{"formula": "YbCu2Mo3O12", "sg": "P21/m", "xc": "r2SCAN+U", "number of 4d electrons per molybdenum atom in filled states": 3.4, "occupied Mo 4d band centre relative to EF [eV]": -5.98, "number of 2p electrons per oxygen atom in filled states": 4.8, "occupied O 2p band centre relative to EF [eV]": -4.48}
{"formula": "Sr2Ni17", "sg": "R-3m", "xc": "DFT (r2SCAN)", "net magnetization [T]": 0.49, "DOS spin polarization at EF [%]": -69}
{"formula": "ordered Cs0.5Na0.5FeI4", "sg": "P-3", "xc": "r2SCAN+U+rVV10", "modulus of elasticity in shear [GPa]": 6.2, "tensile modulus [GPa]": 16.0, "Poisson's ratio ν": 0.28, "density [g/cc]": 4.36, "bulk modulus (K) [GPa]": 12.1, "elastic anisotropy (universal index)": 0.05}
{"formula": "AmReH9", "sg": "P63/mmc", "xc": "DFT (r2SCAN)", "electron effective mass [m₀]": 0.78}
{"formula": "C3H4N2S", "sg": "Pbca", "xc": "r2SCAN+rVV10 shifted to the HSE06 gap", "absorption threshold for vertical transitions at α = 1 μm⁻¹ [eV]": 4.39, "computed offset of the absorption onset above the band gap [eV]": 0.12, "absorption threshold for vertical transitions at α = 10 μm⁻¹ [eV]": 4.51, "direct optical absorption coefficient α at λ = 589 nm [per μm]": 0.00, "photovoltaic efficiency limit of a 0.5 μm film from direct optical transitions [%]": 0.0}
{"formula": "FeNbF6", "sg": "P-1", "xc": "r2SCAN+U", "stiffness coefficient c44 [GPa]": 34.6, "stiffness coefficient c55 [GPa]": 25.0, "stiffness coefficient c66 [GPa]": 21.3, "stiffness coefficient c14 [GPa]": -16.6, "stiffness coefficient c15 [GPa]": 1.4, "stiffness coefficient c16 [GPa]": 0.7}
{"formula": "CaMnF6", "sg": "R-3", "xc": "hybrid DFT (HSE06)", "computed bandgap [eV]": 5.55}
{"formula": "MgV6O5F19", "sg": "P1", "xc": "r2SCAN+U+rVV10", "mean Bader charge on magnesium atoms [e]": 1.80, "mean Bader charge on vanadium atoms [e]": 2.44, "mean Bader charge on oxygen atoms [e]": -0.87, "mean Bader charge on fluorine atoms [e]": -0.64}
{"formula": "Ti6C2N", "sg": "P42/mnm", "xc": "DFT (r2SCAN)", "partial DOS of Ti 3d states at EF per eV and Ti atom": 0.78, "partial DOS of C 2p states at EF per eV and C atom": 0.059, "partial DOS of N 2p states at EF per eV and N atom": 0.037}
{"formula": "ZrZnGaAl", "sg": "Pmmm", "xc": "DFT (r2SCAN)", "worst-axis resistivity scaling figure of merit ρ0 × λ [×10⁻¹⁶ Ω m²]": 15.7}
{"formula": "CdBrCl2", "sg": "P-1", "xc": "r2SCAN+rVV10", "energy above the convex hull [meV/atom]": 49, "cohesive energy of the solid [eV atom⁻¹]": 2.38, "density [g/cc]": 3.77}
{"formula": "Ti3Fe2Ni", "sg": "P4/mmm", "xc": "DFT (r2SCAN)", "average Fe spin magnetic moment within the atomic sphere [Bohr magnetons]": 1.59}
{"formula": "Cs3Pu(PO4)2", "sg": "C2/m", "xc": "r2SCAN shifted to the HSE06 gap", "long-wavelength index of refraction": 1.65, "ion-clamped dielectric constant": 2.71, "refractive index at 589 nm": 1.66, "long-wavelength birefringence": 0.024, "Δn(589 nm)": 0.026, "Abbe number Vd": 66}
{"formula": "CaAuScTe3", "sg": "Cmcm", "xc": "hybrid DFT (HSE06)", "computed direct gap Eg^dir [eV]": 0.98, "computed band gap in the presence of spin-orbit coupling [eV]": 0.66, "computed lowest direct bandgap including spin-orbit interaction [eV]": 0.77}
{"formula": "CaBi2F11", "sg": "Ibam", "xc": "DFT (r2SCAN)", "volume per atom [Å³/atom]": 15.8}
{"formula": "Na2PbRhF8", "sg": "P2/m", "xc": "DFT (r2SCAN)", "computed direct gap Eg^dir [eV]": 0.28, "computed band gap in the presence of spin-orbit coupling [eV]": 0.20}